Calculated properties

Nb3Ta5C4 (P3m1) was studied in DFT (r2SCAN), where its magnetic moment per atom equals 0.00 μ_B/atom.